Calculated properties

Cl4KLiPb [P2_1/m]
functional: r2SCAN+rVV10
electron band mass: 1.50 m₀

GeO3Sr [R-3]
functional: r²SCAN
electron band mass: 0.40 m₀